First-principles data

[PET-OMat-S (machine-learned potential)] Ca3Cu2Ni2As4 [P-3m1], neutral Ni vacancy, 33-atom cell, from the pure elements: formation energy = 1.24 eV
[PBEsol] monoclinic Sc₅ZrSb₆ [C2/m], neutral scandium-site vacancy (site 3 of 3), 48-site supercell, all Δμ = 0 relative to the elemental phases: formation energy = 3.08 eV
[PBEsol+D3(BJ)] trigonal ordered InP₀.₅Sb₀.₅ [P3m1], neutral phosphorus-site vacancy (site 1 of 3), 36-site supercell, all Δμ = 0 relative to the elemental phases (remark: doubtful: it includes the strain energy of another functional's geometry): formation energy = 1.86 eV
[BEEF-vdW] tetragonal RuRhGa₂ [P4/mmm], neutral rhodium-on-gallium antisite defect, 32-site supercell, all Δμ = 0 relative to the elemental phases (remark: doubtful: it includes the strain energy of another functional's geometry): formation energy = 1.71 eV
[SCAN+rVV10] trigonal LaAgCdP₂ [P3m1], neutral phosphorus-site vacancy (next to 3 Ag, 1 Cd and 3 La), 45-site supercell, all Δμ = 0 relative to the elemental phases (remark: doubtful: it includes the strain energy of another functional's geometry): formation energy = 2.87 eV
[r2SCAN] Hf5TiC2N4 [P-3m1], neutral Hf vacancy (site 3 of 3), 36-atom cell, from the pure elements: formation energy = 1.70 eV
[r2SCAN+SOC] monoclinic Zr₃Ta₅C₈ [C2/m], neutral tantalum-site vacancy (site 3 of 3), 48-site supercell, all Δμ = 0 relative to the elemental phases (remark: doubtful: it includes the strain energy of another functional's geometry): formation energy = 7.15 eV
[MS0] Sc3PdGa5 [P31m], neutral Ga interstitial, 27-atom cell, from the pure elements (remark: doubtful: it includes the strain energy of another functional's geometry): formation energy = 3.27 eV
[SevenNet-l3i5 (machine-learned potential)] tetragonal Pt₄InP [P4/mmm], neutral platinum-on-indium antisite defect, 24-site supercell, all Δμ = 0 relative to the elemental phases: formation energy = 1.69 eV
[PET-OMAD-S (machine-learned potential)] orthorhombic ordered AgSn₀.₅Ge₀.₅Te₂ [Fmm2], neutral tellurium-site vacancy (site 1 of 2), 32-site supercell, all Δμ = 0 relative to the elemental phases (remark: doubtful: it relaxed to a cell whose proportions differ from the given one's by over 8%): formation energy = 0.43 eV
[r2SCAN] tetragonal LuFe₄Al₈ [I4/mmm], neutral aluminum-on-iron antisite defect, 26-site supercell, all Δμ = 0 relative to the elemental phases: formation energy = 0.70 eV
[r2SCAN+D3(BJ)-ATM] Rb3KH4 [Pm-3m], neutral H vacancy (next to 6 Rb), 32-atom cell, from the pure elements: formation energy = 1.09 eV
[PBEsol] monoclinic BaGa₄O₇ [C2/c], neutral oxygen-site vacancy (site 2 of 4), 24-site supercell, all Δμ = 0 relative to the elemental phases: formation energy = 4.21 eV
[WC] hexagonal Ti₄CuGaN₂ [P6̄m2], neutral titanium-site vacancy (site 1 of 2), 32-site supercell, all Δμ = 0 relative to the elemental phases (remark: doubtful: it includes the strain energy of another functional's geometry): formation energy = 3.88 eV
[r2SCAN] rhombohedral Y₃AlO₆ [R3̄], neutral lithium interstitial, 40-site supercell, all Δμ = 0 relative to the elemental phases: formation energy = 2.07 eV
[r2SCAN] MnRh2TeO8 [P2/m], neutral O vacancy (next to 2 Rh and 1 Te), 24-atom cell, from the pure elements: formation energy = 2.59 eV